DFT results

HSE06 hybrid DFT gives monoclinic NaHS (sodium hydrosulfide) (P2₁/m) a calculated band gap of 4.3 eV. HSE06 hybrid DFT predicts that tetragonal FrCsAt₂ (P4/mmm) ((001) plane strained biaxially by +1.6%) has a calculated band gap of 3.5 eV. DFT (PBEsol) gives orthorhombic Mo₂SbP (Pmn2₁) a calculated band gap of 0.0 eV. GW (G₀W₀@PBE) gives NaNCO (R3m) (at 2.5 GPa) a calculated band gap of 7.8 eV. HSE12s gives monoclinic Ca₃FeCu₂O₆ (C2/m) (remark: doubtful) a calculated band gap of 1.3 eV. HSE06 hybrid DFT gives BiAsTe3 (P21/m) a calculated band gap of 0.9 eV. B3PW91 predicts that tetragonal In₂PAs (I4̄2d) has a calculated band gap of 1.1 eV. B1WC gives CsRbK2I4 (P2/m) a calculated band gap of 4.8 eV.